First-principles data

crystal  symmetry  method  remark  result
Ba3CuNb2O9  C2/m  r2SCAN  elastically unstable  elastic constant C46 70.2 GPa
ordered Ba₀.₅Ca₁.₅Ga  Cmmm, #65  r2SCAN  -  elastic constant C44 10.1 GPa; elastic constant C55 26.2 GPa; elastic constant C66 10.6 GPa
ScNi₂In  Fm3̄m, #225  r2SCAN  -  elastic constant C11 183 GPa; elastic constant C12 108 GPa; elastic constant C44 80.6 GPa
NaFeP₂O₆F₂  P2₁/c, #14  r²SCAN+U  -  elastic constant C11 151 GPa; elastic constant C12 28.8 GPa; elastic constant C13 33.5 GPa; elastic constant C22 58.8 GPa; elastic constant C23 31.8 GPa; elastic constant C33 172 GPa
ScPt₃Ga₃  R3̄, #148  r2SCAN  -  elastic constant C11 240 GPa; elastic constant C12 99.3 GPa; elastic constant C13 116 GPa; elastic constant C33 216 GPa; elastic constant C44 59.9 GPa; elastic constant C14 -2.3 GPa
spinel Y₂CdS₄  -  r²SCAN+rVV10  -  elastic constant C11 90.8 GPa; elastic constant C12 59.6 GPa; elastic constant C44 30.5 GPa
Na4Ge2Se5  P-1  r²SCAN+rVV10  -  elastic constant C45 3.4 GPa; elastic constant C46 2.6 GPa; elastic constant C56 -0.9 GPa
Ca₂Ta₂VO₈  C2/c, #15  r²SCAN+U  -  elastic constant C11 156 GPa; elastic constant C12 104 GPa; elastic constant C13 81.0 GPa; elastic constant C22 202 GPa; elastic constant C23 112 GPa; elastic constant C33 264 GPa
HfPt2  Cmcm  r2SCAN  -  elastic constant C11 314 GPa; elastic constant C12 168 GPa; elastic constant C13 127 GPa; elastic constant C22 334 GPa; elastic constant C23 139 GPa; elastic constant C33 290 GPa
MgMoPd₆  P4/mmm, #123  r2SCAN  -  elastic constant C11 309 GPa; elastic constant C12 85.8 GPa; elastic constant C13 146 GPa; elastic constant C33 278 GPa; elastic constant C44 117 GPa; elastic constant C66 55.2 GPa
Y₂Ni₂Sn  Immm, #71  r2SCAN  -  elastic constant C44 22.5 GPa; elastic constant C55 41.7 GPa; elastic constant C66 58.8 GPa
C₆H₁₅NO₄  C2, #5  r²SCAN+rVV10  elastically unstable  elastic constant C11 36.4 GPa; elastic constant C12 16.0 GPa; elastic constant C13 8.9 GPa; elastic constant C22 34.1 GPa; elastic constant C23 9.6 GPa; elastic constant C33 22.4 GPa
KAs₂  C2/m, #12  r²SCAN+rVV10  -  elastic constant C46 -1.7 GPa
NdMoO₄Br  P1̄, #2  r2SCAN  -  elastic constant C45 -0.6 GPa; elastic constant C46 0.7 GPa; elastic constant C56 1.4 GPa
CaPd₅Si₂  Immm, #71  r2SCAN  -  elastic constant C44 39.2 GPa; elastic constant C55 79.9 GPa; elastic constant C66 58.3 GPa
hexagonal CsCuCl₃  P6₁22, #178  r²SCAN+rVV10  -  elastic constant C11 34.8 GPa; elastic constant C12 12.3 GPa; elastic constant C13 8.0 GPa; elastic constant C33 49.4 GPa; elastic constant C44 7.4 GPa
PbBe₂(PO₄)₂  P2₁/c, #14  r2SCAN  -  elastic constant C11 166 GPa; elastic constant C12 71.0 GPa; elastic constant C13 70.0 GPa; elastic constant C22 176 GPa; elastic constant C23 37.6 GPa; elastic constant C33 74.6 GPa
CuSeO₄·5H₂O  P1̄, #2  r²SCAN+rVV10  -  elastic constant C24 1.5 GPa; elastic constant C25 -5.5 GPa; elastic constant C26 2.4 GPa; elastic constant C34 -2.7 GPa; elastic constant C35 -0.8 GPa; elastic constant C36 -1.0 GPa
VO2F  Pnma  r²SCAN+rVV10  -  elastic constant C44 37.8 GPa; elastic constant C55 25.7 GPa; elastic constant C66 36.3 GPa
LaRuSiN  P4/nmm, #129  r2SCAN  -  elastic constant C11 217 GPa; elastic constant C12 101 GPa; elastic constant C13 137 GPa; elastic constant C33 276 GPa; elastic constant C44 78.0 GPa; elastic constant C66 75.4 GPa
ZnMn3Cr8S16  R3m  r2SCAN  -  elastic constant C11 147 GPa; elastic constant C12 63.7 GPa; elastic constant C13 57.5 GPa; elastic constant C33 153 GPa; elastic constant C44 35.4 GPa; elastic constant C14 -8.7 GPa
Y₃Ni₂Rh₂Si₄  Immm, #71  r2SCAN  -  elastic constant C11 191 GPa; elastic constant C12 100 GPa; elastic constant C13 89.8 GPa; elastic constant C22 242 GPa; elastic constant C23 99.8 GPa; elastic constant C33 244 GPa
Nd2B8O15  P2/c  r2SCAN  -  elastic constant C11 330 GPa; elastic constant C12 111 GPa; elastic constant C13 149 GPa; elastic constant C22 417 GPa; elastic constant C23 73.4 GPa; elastic constant C33 343 GPa
Zr₃Zn₃C  Fd3̄m, #227  r2SCAN  -  elastic constant C11 241 GPa; elastic constant C12 80.2 GPa; elastic constant C44 85.7 GPa